DFT results

Ba2TiMnSe6, (10-10) film, about 12 Å thick, with Te for the outermost Se
functional: PBEsol+DMFT
long-time d-shell moment in the paramagnet (maximum over sites): 2.922 μB
largest equal-time local magnetic moment of any d shell: 3.199 μB

Ca<sub>2</sub>Bi<sub>2</sub>O<sub>7</sub> [Imma], Mo on the Bi site (MoBi) (site 2 of 2), 1 in 8
functional: DFT-LDA
remark: doubtful: it includes the strain energy of another functional's geometry
substitution energy E<sub>sub</sub>: -5.60 eV

AuTlS<sub>2</sub> [P4/mbm], (100)-oriented surface, 11.1 Å film
functional: HISS+SOC
valence band maximum below the vacuum level: 5.93 eV

LaY4Ag [P4/mmm], (101) surface, 10.4 Å film
functional: mBEEF
DOS within ~0.2 eV of E<sub>F</sub>: 1.422 states/eV per atom

TiFe2Ir [F-43m], neutral Ir-on-Fe antisite (next to 4 Fe and 4 Ir), 32-atom cell
functional: GGA-PBEsol
average outward movement of the atoms coordinating the defect site: 0.065 Å
maximum host-atom displacement: 0.090 Å

InGa5PAs5 [P2], Fe substituting for Ga (site 2 of 3), 1 in 10
functional: GGA-PBEsol
remark: doubtful: the moment doesn't fit the electron count, so bands are partly filled on this k-mesh
net μ<sub>spin</sub> per cell: 3.182 μB
maximum site-projected spin moment: 2.570 μB

Zr<sub>2</sub>VCu<sub>3</sub> [R-3m]
functional: HSE06 hybrid DFT
polycrystalline longitudinal elastic wave velocity v<sub>l</sub>: 4.497 km s⁻¹
transverse wave speed c<sub>T</sub> in a polycrystalline solid: 2.076 km s⁻¹
elastic-constant Debye temperature T<sub>D</sub>: 275.1 K

Ga<sub>2</sub>Te<sub>5</sub> [Cmc2<sub>1</sub>], 2D sheet, 2 layers
functional: r²SCAN+D3(BJ)
remark: doubtful
electron affinity χ: 4.12 eV

Ir<sub>3</sub>Zn [Imm2], (100)-oriented surface, 5.4 Å film
functional: GGA-PBEsol
surface energy: 2.87 J/m²

ordered MgSe<sub>0.125</sub>Te<sub>0.875</sub> [Pmm2]
functional: r2SCAN meta-GGA
K<sub>0</sub>: 39 GPa

Ba<sub>5</sub>Zn<sub>4</sub>Ga [P4/mmm], (101)-oriented surface, 11.7 Å film
functional: DFT-LDA
remark: doubtful: it includes the strain energy of another functional's geometry
surface energy: 0.94 J/m²

ZrTi<sub>3</sub>N [Pm-3m], neutral Zr vacancy (VZr), 35-atom cell, from the pure elements
functional: PET-OMat-S (machine-learned potential)
ΔE<sub>f</sub>: 2.18 eV

Mg3MnO4 [I4/mmm], (100) surface, 8.5 Å film
functional: r2SCAN meta-GGA
remark: not the ground state
surface energy: 0.95 J/m²

Mg<sub>14</sub>GaSn [P-6m2]
functional: BLYP
DOS within ~0.4 eV of E<sub>F</sub>: 0.419 states/eV per atom

BiPO<sub>4</sub> [Cmcm], (100)-oriented surface, 10.5 Å film
functional: r²SCAN+D3(BJ)-ATM
electron affinity χ: 3.87 eV

FeF<sub>2</sub> [C2/m], (110)-oriented surface, 3.7 Å film
functional: WC
remark: not the ground state
net magnetic moment μ: 1.33 μB/atom

SrTiN<sub>2</sub> [P4/nmm], (100)-oriented surface, 13.5 Å film
functional: HSE12+SOC
valence band maximum below the vacuum level: 4.13 eV

TiAuAl [P63/mmc], (11-20) surface, 6.6 Å film
functional: DFT-LDA
remark: doubtful: it includes the strain energy of another functional's geometry
surface energy: 1.96 J/m²

Cd4ZnSTe4 [R3m], (11-20) surface, 6.6 Å film
functional: HSE06 hybrid DFT
surface energy: 0.25 J/m²

ScZrIr2 [P4/mmm]
functional: M11-L
calculated bandgap energy: 0.00 eV

TaV3Mo4 [Pmmm], W substituting for V (site 1 of 2), 1 in 12
functional: DFT-LDA
DOS within ~0.4 eV of E<sub>F</sub>: 0.773 states/eV per atom

BaSn3 [P63/mmc], (0001) surface, 10.8 Å film
functional: GGA-PBEsol
remark: doubtful
DOS within ~0.2 eV of E<sub>F</sub>: 0.299 states/eV per atom

HfVS<sub>2</sub>Te<sub>2</sub> [P2/m], As on the Te site (As<sub>Te</sub>), 1 in 8
functional: r²SCAN+D3(BJ)
unit-cell parameter a: 6.253 Å
b-axis lattice constant: 3.548 Å
lattice parameter c: 6.426 Å
average bond length at the dopant site (3 nearest neighbors): 2.581 Å
relative variation of the volume per atom: -1.673 %

In<sub>2</sub>Au<sub>2</sub>Sn [P2<sub>1</sub>/m], (010)-oriented surface, 9.4 Å film
functional: BEEF-vdW
E<sub>vac</sub> − E<sub>F</sub>: 4.49 eV

Hf2PSe2 [R-3m], sheet, 1 layer
functional: DFT-LDA
energy of cleavage: 0.30 J/m²

W<sub>3</sub>Ag [Immm]
functional: optB88-vdW
remark: doubtful: it includes the strain energy of another functional's geometry
formation energy: 0.58 eV atom⁻¹

YRhAuAg [Pmmm], Li on the Ag site (LiAg), 1 in 8
functional: r2SCAN meta-GGA
substitution energy E<sub>sub</sub>: -0.26 eV

CrSi [P4/nmm]
functional: r²SCAN+SOC
DOS within ~0.2 eV of E<sub>F</sub>: 0.347 states/eV per atom

K2NiF4-type Ca<sub>2</sub>GeO<sub>4</sub>
functional: HSE06 hybrid DFT
unit-cell parameter a: 5.280 Å
b-axis lattice constant: 5.280 Å
lattice parameter c: 11.72 Å
theoretical density: 4.407 g/cc
⟨d<sub>NN</sub>⟩: 1.986 Å
mean nearest-neighbour (NN) distance of calcium for a coordination number of 9: 2.552 Å
measured: a = 3.7, c = 11.88 Å (K2NiF4 type, 298 K, X-ray powder diffraction), density 4.42 g/cm³ (K2NiF4 type, 298 K, X-ray density, X-ray powder diffraction)

Ca6AuAg [I4/mmm], (100) surface, 13.0 Å film
functional: r2SCAN meta-GGA
surface energy: 0.55 J/m²

AgIn<sub>4</sub>SbSe<sub>8</sub> [R3m], neutral Sb-on-In antisite defect (SbIn) (4-fold site), 28-atom cell
functional: HSE06 hybrid DFT
DOS within ~0.4 eV of E<sub>F</sub>: 0.015 states/eV per atom

Pt5Cu7 [C2/m], (010) surface, 8.1 Å film
functional: r2SCAN meta-GGA
⟨d<sub>NN</sub>⟩: 2.553 Å
film thickness (nucleus to nucleus): 6.621 Å
minimum interatomic distance: 2.507 Å